Simulation summary

rev-vdW-DF2 gives the dissociation of adsorbed CH$_3$CH(CH)NC(CH$_3$)N into adsorbed CH$_3$CH(C)NC(CH$_3$)N and H on Co(0001) (remark: not checked against measurements) a reaction energy at infinite separation of the adsorbed species of -0.21 eV. r2SCAN+rVV10 gives the reaction MoOCl4 → MoOCl3* + Cl* at a full inhibitor layer of (dimethylamino)trimethylsilane (bound by SiMe3(NMe2) → SiC5H14N* + ½ H2; 2.0 per nm²), less one molecule per cell, on clean molybdenum (110) surface (surface cell area 1.54 nm²) (remark: not checked against measurements) an adsorbed-product state energy with respect to the isolated reactants of -7.63 eV.